Formula; Symmetry; System; Method; Remark; Result
CHC(O)CCHO adsorbed on Ir(100); -; -; r2SCAN+rVV10//rev-vdW-DF2; the same calculation in rev-vdW-DF2 missed its lab check; formation energy relative to CH4(g), H2O(g) and H2(g) 4.34 eV
adsorbed iridium cluster of 3 atoms on clean monoclinic WO3(001); -; most stable structure located, not reacted with the substrate; r2SCAN+rVV10; this method missed its lab check; "per-atom energy with the bulk metal as zero 3.03 eV; binding energy per atom relative to free atoms (positive = bound) 4.55 eV"
amorphous Ga2O3; -; one N2 molecule; transition-state theory on r2SCAN+rVV10; "not checked against measurements; a learned potential made the glass; for the intact gas, which may also react with the glass; uncertain by an order of magnitude or more; a real film may be far more permeable; in some cells one of the path's saddles is unconfirmed, so the barrier may be too low, or a lower path may be missing, or the barrier is only a lower bound for its path"; "decadic logarithm of the gas permeability coefficient in mol/(m s Pa), low-concentration limit, 25 °C, median of 5 model cells -84.6; decadic logarithm of the gas permeability coefficient in mol/(m s Pa), low-concentration limit, 200 °C, median of 5 model cells -59.0; decadic logarithm of the gas permeability coefficient in mol/(m s Pa), low-concentration limit, 400 °C, median of 5 model cells -46.1"
originally adsorbate-free Si(111) in the (2×2) adatom/rest-atom reconstruction, with 5.2 Cl nm⁻² added by adsorption; -; reaction Cl(g) → Cl(surface), lateral cell area of 1.53 nm²; r2SCAN+rVV10; "this method missed its lab check on metals; a rebuilt layer, which a real surface needn't reach"; average ΔE of reaction over the coverage range from zero to the present coverage -4.06 eV
reaction Ni(CH2CHCH2)(Cp)* → Ni(CH2CHCH)(Cp)* + H* on Ni-terminated δ-Ni2Si(100) (axes b < a < c) precovered with 22.9 Ni per nm²; -; simulation cell of 1.05 nm² in the surface plane; harmonic transition-state theory on optB88-vdW//rev-vdW-DF2; "the same calculation in rev-vdW-DF2 missed its lab check on clean surfaces' barriers; an adsorbate's ring lies on the surface, and has nearly left its metal; an adsorbed state may be short-lived; the barrier may be too high, as the path starts above the reactants' lowest state; the program warned about an electronic state; may be too fast, as any rise to the separated fragments isn't counted"; "log10 of the forward rate constant in s⁻¹ at 200 °C 8.5; log10 of the forward rate constant in s⁻¹ at 300 °C 9.2; log10 of the forward rate constant in s⁻¹ at 400 °C 9.7"
Ga(CH3)3 on bare Ag(111); -; adsorbed as the whole molecule, 0.87 per square nanometre; r2SCAN+rVV10; this method missed its lab check; adsorption energy (negative if bound) -0.82 eV
Al3Sc; Pm-3m; Sb on Al's site; PBEsol on r2SCAN geometries; not checked against measurements; dissolution energy of Sb with elemental bulk Sb and Al as reference states 0.72 eV
the reactant complex of the gas-phase protolysis MoH2Cp2 + CH3CH(CH3)OH → MoH(CH3CH(CH3)O)Cp2 + H2; -; singlet; r2SCAN-D4//ωB97X-D3(BJ); not checked against measurements; enthalpy at 298 K with respect to the infinitely separated reactants -29.9 kJ mol⁻¹